First-principles data

| compound | system | method | remark | result |
|---|---|---|---|---|
| a-InGaZnO4 obtained at a quenching rate of 3 K ps⁻¹ | O atom (bonded to 1 In and 2 Ga; 3.35 Å from the defect) at an O vacancy (charge 0; the missing O was bonded to 3 In and 1 Zn; nearest metals Zn at 1.7 Å, In at 1.8 Å, In at 2.6 Å, In at 3.1 Å and In at 3.3 Å) | DFT (r2SCAN) | not checked against measurements; a learned potential made the glass; with the core hole its sign may differ | initial-state ΔBE(O 1s) vs. the O mean in the defect-free film 0.15 eV; initial-state O 1s core-level shift (CLS) from the same atom's binding energy in the pristine structure -0.05 eV |
| SiO2(101) surface (α-cristobalite) bearing 4.9 OH/nm² as single silanols | reaction O-Sn(NMe2)3* + O → O-Sn(NMe2)2(NMeCH2)* + OH (hydrogen abstraction by a radical; following O-H* + Sn(NMe2)4 → O-Sn(NMe2)3* + HNMe2; the grafted Sn is bonded to one O of the surface), 1.63 nm² simulation cell | RPBE//r2SCAN+rVV10 | not checked against measurements; other bonds change too | E(separated products) − E(separated reactants) -1.20 eV |